Computed values

VASP (PBE) run on ⅓ H + ⅓ N + ⅓ SiH3 on the C face of 3C-SiC(111) at +2% strain finished: grafting energy = -0.319 eV per site, ionisation potential = 5.18 eV, electron affinity = 3.94 eV
Our DFT code (LDA) run on Cl on Si(111) at −2% strain finished: grafting energy = -0.675 eV per site, electron affinity = 5.34 eV
Our DFT code (LDA) run on (111) silicon face of cubic SiC strained by +3% and functionalized with one-third of a monolayer each of chlorine, hydrogen and NH2 groups finished: grafting energy = -0.449 eV per site, ionisation potential = 5.54 eV, electron affinity = 4.41 eV
PBEsol run on CN bound to the +0.7%-strained (111) surface of germanium finished: grafting energy = 0.284 eV per site
VASP (PBE) run on NC adsorbed on the Si-terminated 3C-SiC(111) surface at a strain of +2.5% finished: grafting energy = -0.194 eV per site, ionisation potential = 9.92 eV, electron affinity = 8.72 eV
PBEsol run on CN on the Si face of 3C-SiC(111) at −1% strain finished: grafting energy = 0.352 eV per site
Our DFT code (LDA) run on Si(111) terminated with 2/3 Br and 1/3 NC finished: grafting energy = -0.622 eV per site, ionisation potential = 6.56 eV, electron affinity = 6.09 eV
PBEsol run on ⅔ CH3 + ⅓ SiH3 on Ge(111) at +0.5% strain finished: grafting energy = 0.264 eV per site
PBEsol run on C-terminated 3C-SiC(111) covered with 1/3 ML each of H, NC and SiH3 at +2.2% strain finished: grafting energy = 0.355 eV per site
VASP (PBE) run on ⅔ N + ⅓ CH3 on the C face of 3C-SiC(111) at +2% strain finished: grafting energy = -0.319 eV per site, ionisation potential = 4.95 eV, electron affinity = 3.72 eV
PBEsol run on diamond (111) terminated with 2/3 H and 1/3 N under −0.5% strain finished: grafting energy = 0.185 eV per site
VASP (PBE) run on (111) carbon face of cubic SiC strained by +2% with two-thirds of its sites occupied by hydrogen and the rest by nitrogen finished: grafting energy = -0.387 eV per site, ionisation potential = 4.45 eV, electron affinity = 3.22 eV
PBEsol run on Si(111) terminated with 2/3 CH3 and 1/3 Br under −3% strain finished: grafting energy = -0.0313 eV per site
Our DFT code (LDA) run on Si(111) surface functionalized with an equimolar Br/OCH3/OH monolayer at a strain of −1.5% finished: grafting energy = -0.707 eV per site, ionisation potential = 4.74 eV, electron affinity = 4.40 eV
VASP (PBE) run on ⅓ As + ⅓ CF3 + ⅓ CH3 on Si(111) finished: grafting energy = 0.148 eV per site, ionisation potential = 5.29 eV